DFT results

At the GGA-PBEsol level, Au2SnSTe2 (space group P3m1, No. 156) shows a lowest q = 0 optical phonon frequency ν_opt (minus sign if imaginary) of -75.95 cm^-1.
At the HISS+SOC level, NaBiHf2O6 (space group Imm2, No. 44) (uniaxially strained by -2% along [001]) shows a calculated smallest valence-to-conduction band gap at the same k-point of 4.601 eV, an energy relative to the unstrained structure of 3.061 meV/atom and a uniaxial stress σ (positive in tension) of -3.642 GPa.
At the r2SCAN meta-GGA level, K4BrCl3 (space group Imm2, No. 44) shows a low-frequency dielectric constant of 4.
At the PET-OMAD-S+D3(BJ) (machine-learned potential) level, Sr3AsBr3 (space group Pm-3m) shows an atomic volume of 32 Å³ per atom.
According to GGA-PBEsol, HfGeTe (space group P4/nmm, No. 129) (remark: without LO-TO splitting) has an ω_max(Γ) of 212 cm^-1.
According to GGA-PBEsol, V6In2N (space group Fm-3m) has a DOS within ~0.2 eV of E_F of 0.964 states/eV per atom, a second-order elastic constant C11 of 190.4 GPa, a second-order elastic constant C12 of 191.9 GPa and a second-order elastic constant C44 of 104.1 GPa.
According to DFT-LDA, Sr2CaAu3Si6 (space group C2/m) has an atomic volume of 20 Å³ per atom.
At the DFT-LDA level, BN (space group P-6m2, No. 187) (uniaxially strained by -4.5% along [1-100]) shows an energy relative to the unstrained structure of 49.83 meV/atom and a uniaxial stress σ (positive in tension) of -41.28 GPa.
At the HSE06 hybrid DFT level, HfTiCu4In2 (space group P4/mmm, No. 123) shows an atomic volume of 16 Å³ per atom.
According to MACE-MPA-0 (machine-learned potential), YPdZnGe2 (space group I-4m2) has a ΔH_f of -0.6 eV atom⁻¹.
According to PBEsol+SOC, Hf2MoRu (space group P4/mmm, No. 123) has a DOS within ~0.2 eV of E_F of 0.846 states/eV per atom.
At the PET-MAD-S 1.6 (machine-learned potential) level, RaMgAsH (space group P3m1) shows a compression modulus of 40 GPa.
According to HSE06 hybrid DFT, SrMn2NAs (space group Cmcm, No. 63) (remark: doubtful: it relaxed to a cell whose proportions differ from the given one's by over 8%) has an effective mass of electrons of 0.69 m₀.
According to r2SCAN meta-GGA, Al2PAs (space group R-3m, No. 166) (biaxial ε_∥ = +2.4%, (0001) plane) has an a-axis lattice constant of 3.713 Å, a lattice constant c of 35.39 Å, a density ρ of 3.769 g/cm^3, a mean distance to the closest neighbouring atom of 2.583 Å, a shortest As nearest-neighbour distance of 2.623 Å and a distance from As to its farthest first-shell neighbor of 2.654 Å.
According to HSE06 hybrid DFT, RbNa2H3 (space group Immm, No. 71) (uniaxially strained by -0.75% along [001]) has a distance from Na to its farthest first-shell neighbor of 2.392 Å and an average transverse strain of 0.159 %.
According to DFT-LDA, TiTaCN (space group P31m, No. 157) (in the VTaCN lattice) has a calculated bandgap energy of 0.0 eV.